At the rev-vdW-DF2 level, the band of the bend of OH bonded to two Al and Hf (the higher in wavenumber of 2 such; one mode per cell) at the reacting site after the step O-H* + O-Hf(OH)3* → (O)2Hf(OH)2* + H2O (earlier: HfCl4 binds at O-H and loses Cl as HCl, then H2O replaces the grafted group's Cl with OH, releasing HCl (three times)) on hydroxylated α-Al2O3(0001) surface with 15.3 bridging OH groups per nm² (1.4 nm² cell) (remark: not checked against measurements; the product may have lower forms) shows an infrared intensity I_⊥ (per cell, field perpendicular to the surface plane) of 30 km/mol. According to binary-encounter-Bethe (BEB) theory on G0W0 levels//ωB97X-D3(BJ), gaseous MnCp(CO)2(OH2) (name: aquadicarbonyl(cyclopentadienyl)manganese) (remark: not checked against measurements) has a total electron-impact ionization cross section Q_ion(8 eV) of 0.283 Å², a total electron-impact ionization cross section Q_ion(10 eV) of 1.12 Å², a total electron-impact ionization cross section Q_ion(12 eV) of 2.18 Å², a total electron-impact ionization cross section Q_ion(15 eV) of 4.23 Å², a total electron-impact ionization cross section Q_ion(20 eV) of 9.08 Å² and a total electron-impact ionization cross section Q_ion(30 eV) of 16.7 Å². At the LAK on r²SCAN geometries level, an In atom (bonded to 6 O; 3.73 Å from the defect) at interstitial H (charge -1; as H on metal; nearest metals In at 1.8 Å, In at 1.9 Å, In at 2.1 Å, Zn at 3.1 Å and In at 3.4 Å) in non-crystalline In-Zn oxide of metal composition In:Zn = 5:1 (remark: such values missed their lab check, which had only other elements; a learned potential made the glass; the structure isn't a minimum in HSE06; usually not the lowest form at this charge; the sign means little, as η is near 1) shows a ¹¹⁵In quadrupole coupling C_Q (eQV_zz/h) of 160 MHz. According to HSE06 on r²SCAN geometries, Rh_i in a-SiBCN:H (8% H) (charge +1, mean over cells) (remark: not checked against measurements; the glass is a bond-switching model; the guest binds to a flaw of the glass in some cells; charge or spin leaves the guest in some cells; a saddle is unconfirmed) has a migration barrier over 10 Å from the lowest-energy site of 3.24 eV. According to r²SCAN on HSE06 geometries, the complex formed by germanium on the lanthanum site and a lanthanum vacancy in hexagonal La2O3 in P-3m1 (charge -1, spin 1/2, about C1 symmetry, nucleus: O with 1 Ge at 1.76 Å and 3 La at 2.56 to 2.95 Å, 2.66 Å from the atom with the most spin) (remark: this charge is never the stable one) has an e²qQ/h for ¹⁷O of -5.30 MHz and a spin density integrated over the atom's Voronoi cell of 0.104 electrons. At the transition-state theory on RPBE//r²SCAN+rVV10 level, the reaction ZnEt* → Zn* + Et* (further dissociation; following ZnEt2 → ZnEt* + Et*; the grafted Zn is bonded to two O of the surface) on bare anatase TiO2(101) (1.16 nm² cell) (remark: not checked against measurements; a lower path may exist) shows a base-10 logarithm of the barrier-crossing rate constant in s⁻¹ at 100 °C of -11.9, a base-10 logarithm of the barrier-crossing rate constant in s⁻¹ at 200 °C of -6.8, a base-10 logarithm of the barrier-crossing rate constant in s⁻¹ at 300 °C of -3.5 and a base-10 logarithm of the barrier-crossing rate constant in s⁻¹ at 400 °C of -1.2. According to r²SCAN+rVV10, Si(111) slab with Br surface coverage of 10.4 atoms per square nanometre, built from the bare (2×2) surface with adatoms and rest atoms (1.53 nm² cell) (remark: a rebuilt layer, which a real surface needn't reach) has a number of cleaved back bonds in the supercell of 10. At the transition-state theory on HSE06-D3(BJ)//r²SCAN+rVV10 level, the reaction CH4(g) + H* → CH3* + H2(g) (exchange with a surface group; the two bonds swap partners) at a surface Si atom on 4H-SiC(11-20) surface covered with H atoms (1.07 nm² cell) (remark: not checked against measurements) shows a log10 reaction rate (s⁻¹ per free site, from the gas, 1 Torr, 1100 °C) of -8.2, a log10 reaction rate (s⁻¹ per free site, from the gas, 1 Torr, 1350 °C) of -6.3 and a log10 reaction rate (s⁻¹ per free site, from the gas, 1 Torr, 1600 °C) of -4.8. At the PBE0-D3(BJ)/SMD//B3LYP-D4 level, SiGe oxide etching by OH⁻(aq) (cluster Ge(OH)3-OSiH3, Ge-O bond broken) (4 further explicit waters, etchant at 1 mol/L, associative path) (remark: this method missed its lab check; in ωB97M-V/SMD it lies below a neighboring minimum, so is no barrier from that side) shows a ΔG of TS2 vs. separated reactants (H transfer, 25 °C) of 9.7 kJ/mol. According to rev-vdW-DF2, SiHCl3* dissociation to SiCl3* + H* over Si-precovered, Si-terminated NiSi2(111) (15.6 adatoms/nm²) (1.15 nm² cell) (remark: this method missed its lab check on clean surfaces' barriers) has an activation energy from the adsorbed reactant of 0.69 eV, an E_TS relative to the gas-phase reactant of 0.34 eV and a transition-state destabilization relative to the clean surface, both energies referenced to the gas (positive = less stable) of 0.22 eV. According to CCSD(T)//ωB97X-D3(BJ), gaseous MoCl5(SH) (name: pentachloro(sulfanyl)molybdenum) (remark: not checked against measurements) has a vertical IP of 10.22 eV, an adiabatic ionization energy (AIE) including structural rearrangement of the cation of 8.05 eV, a vertical electron affinity of 4.06 eV and an adiabatic electron affinity (AEA) of 4.52 eV. According to r²SCAN ΔSCF on r²SCAN+rVV10 geometries, a C atom (in C8H24N4Ta; bonded to 3 H and N; one of 8 alike) of reacted Ta(NMe2)5 (split into C8H24N4Ta (on Mo and O) and C2H6N (on Mo)) on Mo(110), with half a layer of O in threefold hollows (2×1) (coverage 0.89 per nm²) (remark: not checked against measurements; other products may be lower) has a C 1s BE shift (adsorbate-free surface WF added, ref. C bonded to 3 H and N in PDMAT gas) of -0.12 eV and an initial-state part of the C 1s shift (relative to C bonded to 3 H and N in gaseous Ta(NMe2)5, after adding the adsorbate-free surface's work function) of 1.95 eV. According to LDA, Ca-Si codoped zincblende Al0.75Sc0.25N with 4.17% and 4.17% of the cations replaced, respectively (stress-free, one quasi-random Al32Sc12Si2Ca2N48 cell) (remark: not checked against measurements) has a unit-cell edge length a of 4.482 Å. At the RPBE//rev-vdW-DF2 level, H2O* → OH* + H* on Ir(111) precovered with 2.9 PF3/nm² (1.03 nm² cell) (remark: any barrier to entering the layer is left out) shows an E_TS relative to the gas-phase reactant of 0.91 eV. According to ωB97X-D3(BJ), gas-phase ligand exchange between Al(CH3)2Cl and GeH4 to form AlH(CH3)Cl and GeH3CH3 has a first reactant's reacting Al–C bond length of 1.94 Å, a Mayer bond order (MBO) of the reactive Al–C bond in the first reactant of 1.10, an Al Hirshfeld charge (first reactant) of 0.58 e, an internuclear distance of the reacting Ge–H bond in the second reactant of 1.53 Å, a Mayer bond order of the reacting Ge-H bond in the second reactant of 0.96 and a Hirshfeld atomic charge q(Ge) in the second reactant of 0.24 e. At the HSE06 ΔSCF on r²SCAN+rVV10 geometries level, a surface Hf atom (bonded to 6 O; 0.8 Å below the adsorbate-free surface's top heavy atom) beside intact adsorbed AlMe2Cl on clean m-HfO2(001) (coverage 0.95 per nm²) (remark: its lab check passed, but had no case like this; the surface is metastable, as it has a lower form; a bond of the surface opens; less sure for a transition metal in a compound) shows a ΔBE(Hf 4f7/2) vs. the substrate peak of 0.01 eV. According to LAK on r²SCAN geometries, a Zn atom (bonded to 4 O; 3.52 Å from the defect) at an O vacancy holding two H (charge +2; as one H on metal and a hydroxyl; the missing O was bonded to 4 In; nearest metals In at 1.9 Å, In at 2.4 Å, In at 2.5 Å, In at 2.9 Å and Zn at 3.5 Å) in non-crystalline In-Zn oxide of metal composition In:Zn = 2:1 (remark: such values missed their lab check; a learned potential made the glass) has a C_Q(⁶⁷Zn) of 10.7 MHz. At the r²SCAN+rVV10//rev-vdW-DF2 level, Si2Cl6 adsorbed on the Co/Si-terminated (100) surface of CoSi precovered with 0.6 iPr-dad per nm² (1.56 nm² cell, iPr-dad: 1,4-diisopropyl-1,4-diazabutadiene) (remark: the same calculation in rev-vdW-DF2 missed its lab check on clean surfaces; an adsorbed state may be short-lived; the slab's lower magnetic state isn't used; the clean surface's cell may differ in width) shows a shift in adsorption energy vs. the clean surface (positive if weaker) of 0.25 eV. At the r²SCAN+rVV10 level, EtOH adsorbed on hydroxylated tetragonal SrTiO3(001), SrO-ended, with 3.3 OH that bridge two Sr and 3.3 lattice OH per nm² (coverage 0.83 per nm², intact) (remark: the real surface's reconstruction is left out; the surface is metastable, as it has a lower form; at best metastable, as a reacted form is lower in r2SCAN+rVV10) shows a Q_Bader(adsorbate), net of -0.05 e and a ΔE_vac on adsorption of -0.15 eV. At the binary-encounter-Bethe (BEB) theory on G0W0 levels//ωB97X-D3(BJ) level, gaseous Mo(NtBu)H (name: (tert-butylimido)hydridomolybdenum) (remark: not checked against measurements) shows a Maxwellian-averaged ionization rate coefficient at an electron temperature of 2 eV of 9.8e-16 m³/s, a Maxwellian-averaged ionization rate coefficient at an electron temperature of 3 eV of 6.3e-15 m³/s, a Maxwellian-averaged ionization rate coefficient at an electron temperature of 5 eV of 3.5e-14 m³/s and a Maxwellian-averaged ionization rate coefficient at an electron temperature of 10 eV of 1.6e-13 m³/s. At the r2SCAN level, an In atom (bonded to 6 O; 2.07 Å from the defect) at an O vacancy (charge +2; the missing O was bonded to 2 In and 2 Zn; nearest metals In at 2.1 Å, Zn at 2.4 Å, In at 2.6 Å, Zn at 2.8 Å and Zn at 2.8 Å) in a-In–Ga–Zn–O with cation ratio In:Ga:Zn = 5:1:3 (remark: such values missed their lab check, which had only other elements; a learned potential made the glass; includes a lasting rearrangement of the glass) shows a ¹¹⁵In quadrupole coupling C_Q (eQV_zz/h) of -266 MHz and an asymmetry parameter of the nuclear quadrupole interaction of 0.58. At the r2SCAN level, an O atom (bonded to 1 In and 2 Ga at 1.82 to 2.19 Å) in amorphous In-Ga oxide (In:Ga = 1:2) (defect-free, quenched sample 7) (remark: such values missed their lab check; a learned potential made the glass) shows a NQCC C_Q for ¹⁷O of 5.00 MHz and an asymmetry parameter of the nuclear quadrupole interaction of 0.74. According to RPBE//rev-vdW-DF2, the reaction Ru(cymene)(chd)* → Ru(cymene)* + chd* on Ru(10-11) (chd: 1,3-cyclohexadiene, cymene: p-cymene) (remark: the path may rise further; only an estimate, as no saddle converged) has an E_TS relative to the gas-phase reactant of 1.89 eV. According to HSE06 on r²SCAN geometries, a Ga atom (bonded to 4 O at 1.83 to 1.87 Å) (the higher in coupling of 2 such) in amorphous In-Ga-Zn oxide (In:Ga:Zn = 1:3:6) (defect-free, quenched sample 7) (remark: such values missed their lab check; a learned potential made the glass) has a ⁷¹Ga NMR quadrupolar coupling parameter C_Q of 11.1 MHz.